Simulation summary

Within HSE06, K2SiN2 (Ibam, No. 72) is found to have a calculated E_gap of 3.0 eV.

Within r²SCAN, ZnNi2Sb (Fm-3m, No. 225) is found to have a calculated E_gap of 0.0 eV.

Within r²SCAN+rVV10, Hg3C2H2 (I213, No. 199) is found to have a calculated E_gap of 3.4 eV.

Within DD-r²SCANH with spin-orbit coupling, lead zinc tungstate (Fm-3m, No. 225) is found to have a calculated E_gap of 3.9 eV.

SrCa2F6 (P-3m1) was studied in HSE06, where its calculated E_gap equals 9.2 eV.

Within r²SCAN+rVV10, magnesium germanium phosphide (P41212, No. 92) is found to have a calculated E_gap of 1.4 eV. Experimentally, MgGeP2 (sphalerite, F-43m) has a band gap of 2.0 eV.

samarium manganite (P63cm, No. 185) was studied in HSE06 (remark: 4f levels left out), where its calculated E_gap equals 2.6 eV.

Fe2KAsS2 (Cmcm, No. 63) was studied in HSE06, where its calculated E_gap equals 1.4 eV.